| crystal | system | theory | remark | result |
|---|---|---|---|---|
| adsorbed CCCHCHO on Ir(100) | - | rev-vdW-DF2 | this method missed its lab check | formation energy (against CH4(g), H2O(g) and H2(g)) 4.17 eV |
| Al on Si's site near the interface of Si3N4 on the polar faces of Al0.25Ga0.75N | 1.7 Å into the amorphous Si3N4 from interface 1, the metal face, (0001), of Al0.25Ga0.75N against Si3N4, at a site bonded to 4 N, Fermi level at the VBM of Al0.25Ga0.75N, against fcc Al and Si | HSE06 hybrid DFT | one site in one model; a hybrid's energy for a metal is a doubtful reference; not checked against measurements | formation energy (charge +1) 1.06 eV; formation energy (charge 0) 1.62 eV; formation energy (charge -1) 2.77 eV |
| a Si vacancy near the interface of SiO2 on Si0.5Ge0.5(001) strained to Si | 4.9 Å into the Si0.5Ge0.5 from interface 1, at a site bonded to 2 Ge + 2 Si, Fermi level at the VBM of Si0.5Ge0.5, against Si | HISS | one site in one model; not checked against measurements | formation energy (charge +1) 4.04 eV |
| N-for-O substitution in amorphous In-Ga oxide with 1 In to every 5 Ga | mean over sites, Fermi level at the conduction band minimum, against ½N2 and ½O2 | DD-PBE0 | a learned potential made the glass; not checked against measurements, and a related check on crystals missed; a single hole may be bound too weakly | formation energy (charge 0) 4.58 eV |
| CHC on Al/Rh-terminated RhAl(110) at an initial Al adatom coverage of 15.8 × 10¹⁴ cm⁻² | 1.01 nm² cell | rev-vdW-DF2 | this method missed its lab check on clean surfaces; the surface itself rearranges; an adsorbed state may be short-lived | formation energy (against CH4(g) and H2(g)) 3.43 eV; change in adsorption energy from the clean surface (positive if weaker) 0.36 eV |
| Zr(CH3NCH2)(N(CH3)2)2Cp adsorbed on Al-terminated D023-ZrAl3(110) | - | r2SCAN+rVV10//rev-vdW-DF2 | the same calculation in rev-vdW-DF2 missed its lab check | formation energy (against Zr(s), CH4(g), NH3(g) and H2(g)) 8.27 eV |
| P on In's site near the interface of Al2O3 on In-terminated InP(001) | 0.9 Å into the InP from interface 1, the upper cation-terminated (001) face of InP against Al2O3, at a site bonded to 2 O + 2 P, Fermi level at the VBM of InP, against black P and tetragonal In | HISS | one site in one model; a charge may be bound only by the small cell; a hybrid's energy for a metal is a doubtful reference; not checked against measurements | formation energy (charge +1) -0.18 eV |
| H_i near the interfaces of the HfO2/SiO2/Si(110) stack | 3.4 Å into the Si from interface 1, the upper (110) face of Si against SiO2, bonded to 2 Si at charge +1, bonded to 1 Si at charge -1, Fermi level at the VBM of Si, against H2 molecules | HISS | one site in one model; its depth differs with its charge; not checked against measurements | formation energy (charge -1) 2.86 eV |
| interstitial H near the interface of SiO2 on the polar faces of 4H-SiC (model 3) | 3.1 Å into the amorphous SiO2 from interface 1, the Si face, (0001), of 4H-SiC against SiO2, bonded to 1 O at charge +1, bonded to 1 Si at charge -1, Fermi level at the VBM of 4H-SiC, against H2 molecules | HISS | one site in one model; its depth differs with its charge; not checked against measurements | formation energy (charge +1) -0.87 eV |
| nitrogen substituting for oxygen near the interface of amorphous SiO2 on amorphous InGaZnO4 | 0.8 Å into the amorphous InGaZnO4 from interface 1, at a site bonded to 1 Ga + 1 In + 1 Si, Fermi level at the VBM of amorphous InGaZnO4, against N2 molecules and O2 molecules | r2SCAN meta-GGA | one site in one model; includes a wider rearrangement of the stack; not converged with the cell's size; an unsure charge correction; not checked against measurements | formation energy (charge +5) -1.97 eV; formation energy (charge +4) 0.04 eV |
| atomic H adsorbed on Al-terminated θ-CuAl2(001) precovered with 21.9 H per nm² | 1.46 nm² cell | RPBE//rev-vdW-DF2 | the same calculation in rev-vdW-DF2 missed its lab check on clean surfaces; the surface itself rearranges | formation energy (against H2(g)) 0.47 eV; change in adsorption energy from the clean surface (positive if weaker) 0.51 eV |
| adsorbed CHOH on Mo(110) with preadsorbed N(CH3)2 at 2.7 per nm² | 1.12 nm² cell | rev-vdW-DF2 | this method missed its lab check on clean surfaces | formation energy (against CH4(g), H2O(g) and H2(g)) 0.95 eV |
| interstitial H near the interface of amorphous HfO2 on amorphous SiO2 | 1.8 Å into the amorphous HfO2 from interface 1, bonded to 1 O at charge +1, bonded to 2 Hf at charge -1, Fermi level at the VBM of amorphous HfO2, against H2 molecules | HISS | one site in one model; the H stays a proton, with its electrons on the stack's own atoms; not converged with the cell's size; not checked against measurements | formation energy (charge 0) 1.76 eV |
| SiHI2 adsorbed on the Si-terminated NiSi2(111) surface pre-covered by 15.6 Ni nm⁻² | 1.15 nm² cell | optB88-vdW//rev-vdW-DF2 | the same calculation in rev-vdW-DF2 missed its lab check on clean surfaces | formation energy (against HI(g), SiH4(g) and H2(g)) -3.75 eV; change in adsorption energy from the clean surface (positive if weaker) -1.17 eV |
| O_i defect in amorphous In-Ga-Zn oxide, cation ratio In:Ga:Zn = 4:1:1 | at a site where it rests at charge 0 as a peroxide ion, with O bonded to In at 2.32 Å, In at 2.35 Å, Zn at 2.49 Å, and O bonded to In at 2.24 Å, In at 2.27 Å, In at 2.62 Å, Fermi level at the conduction band minimum, against ½O2 | HSE06 (relaxed in HSE06) | a learned potential made the glass; not checked against measurements, and a related check on crystals missed; one site in one model; includes a lasting rearrangement of the glass | formation energy (charge -2) -0.86 eV |
| low-density amorphous InGaZnO4 (5.24 g/cm³) with one O atom replaced by F | at an O site originally bonded to Zn at 1.99 Å, Zn at 2.00 Å, In at 2.05 Å, In at 2.16 Å, Fermi level at the conduction band minimum, against ½F2 and ½O2 | HSE06 (relaxed in HSE06) | a learned potential made the glass; not checked against measurements; one site in one model; includes a lasting rearrangement of the glass | formation energy (charge +1) -1.07 eV |